Compound & Functional & Remark & Transition-state enthalpy at 298 K (relative to the separated reactants, singlet path, step 1 of 2) [kJ/mol] \\
\hline
gas-phase ligand exchange TiCpCl3 + Al(CH3)3 → Ti(CH3)CpCl2 + Al(CH3)2Cl & PBE0-D3(BJ)//ωB97X-D3(BJ) & not checked against measurements & -6.3 \\